Calculations on an O atom (bonded to 1 Ga and 3 Zn; 3.28 Å from the defect) at an O vacancy holding one H (charge +1; as H on metal; the missing O was bonded to 1 Ga and 2 Zn; nearest metals Zn at 1.7 Å, Zn at 2.0 Å, Ga at 2.9 Å, Ga at 3.0 Å and Ga at 3.4 Å) in amorphous ternary oxide containing gallium and zinc in a mole ratio of 1 to 1 with LAK on r2SCAN geometries (remark: such values missed their lab check; a learned potential made the glass) yield a quadrupole coupling C_Q of ¹⁷O of -3.12 MHz.

Calculations on an O atom (bonded to 2 Ga and 1 Zn; 2.87 Å from the defect) at an O vacancy (charge 0; the missing O was bonded to 2 Ga and 1 Zn; nearest metals Ga at 1.3 Å, Zn at 1.8 Å, Ga at 2.4 Å, Ga at 2.9 Å and Zn at 3.5 Å) in amorphous ternary oxide containing gallium and zinc in a mole ratio of 5 to 1 with LAK on r2SCAN geometries (remark: such values missed their lab check; a learned potential made the glass) yield a quadrupole coupling C_Q of ¹⁷O of 5.54 MHz.

With LAK on r2SCAN geometries, we obtain for an O atom (bonded to 3 Ga; 2.48 Å from the defect) at an O vacancy holding one H (charge -1; as H on metal; the missing O was bonded to 2 In and 2 Ga; nearest metals In at 1.6 Å, In at 2.1 Å, Ga at 2.2 Å, Ga at 2.3 Å and Zn at 3.4 Å) in a-In–Ga–Zn–O with cation ratio In:Ga:Zn = 2:3:1 (remark: such values missed their lab check; a learned potential made the glass; metals trap two of the electrons, and in HSE06 such forms are almost never as stable as charge +1) a quadrupole coupling C_Q of ¹⁷O of 4.38 MHz.

With LAK on r2SCAN geometries, we obtain for an O atom (bonded to 2 In and 1 Ga at 1.76 to 2.16 Å) in amorphous In-Ga oxide (In:Ga = 2:1) (defect-free, quenched sample 7) (remark: such values missed their lab check; a learned potential made the glass; the sign means little, as η is near 1) a quadrupole coupling C_Q of ¹⁷O of 5.24 MHz.

With HSE06 on r2SCAN geometries, we obtain for an O atom (of a hydroxyl; neighbours Ga at 1.93 Å (which has 4 O), In at 2.28 Å (7 O); H at 1.003 Å; 1.0 Å from the defect) at interstitial H (charge -1; as a hydroxyl; nearest metals Ga at 2.4 Å, In at 2.6 Å, Ga at 2.7 Å, Ga at 2.8 Å and Ga at 3.1 Å) in amorphous ternary oxide containing indium and gallium in a mole ratio of 1 to 2 (remark: such values missed their lab check; a learned potential made the glass; metals trap two of the electrons, and in HSE06 such forms are almost never as stable as charge +1; includes a lasting rearrangement of the glass) a quadrupole coupling C_Q of ¹⁷O of -4.34 MHz and a field-gradient asymmetry η of 0.87.

Calculations on an O atom (bonded to 1 In and 2 Ga; 2.99 Å from the defect) at an O vacancy (charge 0; the missing O was bonded to 1 In and 2 Ga; nearest metals Ga at 1.3 Å, Ga at 1.8 Å, In at 2.4 Å, Ga at 3.3 Å and Ga at 3.6 Å) in amorphous ternary oxide containing indium and gallium in a mole ratio of 1 to 5 with HSE06 on r2SCAN geometries (remark: such values missed their lab check; a learned potential made the glass) yield a quadrupole coupling C_Q of ¹⁷O of 3.70 MHz.

Calculations on an O atom (bonded to 2 Ga and 1 Zn; 3.75 Å from the defect) at interstitial H (charge -1; as a hydroxyl; nearest metals Ga at 2.5 Å, Zn at 2.5 Å, Zn at 2.5 Å, Zn at 2.6 Å and Ga at 2.7 Å) in amorphous ternary oxide containing gallium and zinc in a mole ratio of 2 to 1 with LAK on r2SCAN geometries (remark: such values missed their lab check; a learned potential made the glass; metals trap two of the electrons; includes a lasting rearrangement of the glass) yield a quadrupole coupling C_Q of ¹⁷O of 4.12 MHz.

Calculations on an O atom (neighbours Ga at 1.93 Å (which has 3 O), Ga at 1.93 Å (4 O), Zn at 1.96 Å (4 O), In at 2.53 Å (6 O); 2.78 Å from the defect) at an O vacancy holding one H (charge +1; as H on metal; the missing O was bonded to 1 In, 2 Ga and 1 Zn; nearest metals Ga at 1.8 Å, In at 2.3 Å, Ga at 2.8 Å, Zn at 2.9 Å and Zn at 3.2 Å) in a-In–Ga–Zn–O with cation ratio In:Ga:Zn = 1:4:1 with LAK on r2SCAN geometries (remark: such values missed their lab check; a learned potential made the glass; the sign means little, as η is near 1) yield a quadrupole coupling C_Q of ¹⁷O of -2.68 MHz and a field-gradient asymmetry η of 0.97.